First-principles data

DFT-r2SCAN run on PbCrF6 [I4/m] finished: magnetic moment = 0.25 μB per atom
DSH run on K2SnAs2 [Ibam], ε_[010] = +1.6%, uniaxial finished: computed lowest direct bandgap = 2.103 eV
DFT-r2SCAN run on HfTa3Nb4 [Cmmm] finished: D_calc = 12.28 g cm⁻³, mean nearest-neighbour (NN) spacing = 2.855 angstrom
r²SCAN+D3(BJ) run on InGa7Se7S [P3m1], biaxial ε∥ = +2%, (0001) plane finished: hole conductivity effective mass (directional harmonic mean) = 0.282 m₀, strain energy Es = 6.976 meV per atom, mean in-plane stress σ∥ (positive = tensile) = 2.252 GPa
SevenNet-0 (machine-learned potential) run on NaBrF [I4/mmm] (remark: without LO-TO splitting) finished: highest optical phonon frequency at Γ = 324 1/cm
DFT-HSE06 run on BaCaMnCoO5 [I4/mmm] finished: largest single-site spin moment (m_max) = 3.491 μ_B
DFT-r2SCAN run on Na2CoF2Cl2 [C2/m], UUDD spin arrangement finished: computed band gap Eg = 1.31 eV
DFT-PBEsol run on Cs2Ag2HfSe4 [C222] finished: incompressibility = 24 GPa
DFT-HSE06 run on ilmenite-type ZnGeO3 [R-3] finished: lattice parameter along the a axis = 4.968 angstrom, lattice constant c = 13.92 angstrom, D_calc = 6.227 g cm⁻³, mean nearest-neighbour (NN) spacing = 1.895 angstrom [measured: a = 4.957, c = 13.86 Å (ilmenite type, high-pressure phase)]
DFT-HSE06 run on YLuH2O2S2 [Pm], biaxial ε∥ = +1.2%, (001) plane finished: computed band gap Eg = 3.80 eV
DFT-r2SCAN run on Pt10CoNi [P2/m] (remark: not the ground state) finished: avg. NN distance at the Co site (10 neighbors) = 2.679 angstrom
optB86b-vdW run on GeBi2S2Te2 [Pmm2] (remark: doubtful: it includes the strain energy of another functional's geometry) finished: formation energy from the elements = -0.18 eV per atom